Ru(NH2)2Cl2 + NH3 → Ru(NH2)3Cl + HCl (gas-phase protonolysis)
functional: ωB97X-D3(BJ)
Ru-N distance (new bond in the first product): 1.85 Å
Ru-N Mayer bond order (new bond in the first product): 1.09
Hirshfeld charge on the Ru in the first product: 0.61 e
H-Cl distance (new bond in the second product): 1.28 Å
H-Cl Mayer bond order (new bond in the second product): 0.99

Ru(NH2)F4 + NH3 → Ru(NH2)2F3 + HF (gas-phase protonolysis)
functional: ωB97X-D3(BJ)
Ru-N distance (new bond in the first product): 1.80 Å
Ru-N Mayer bond order (new bond in the first product): 1.31
Hirshfeld charge on the Ru in the first product: 0.81 e
H-F distance (new bond in the second product): 0.93 Å
H-F Mayer bond order (new bond in the second product): 0.97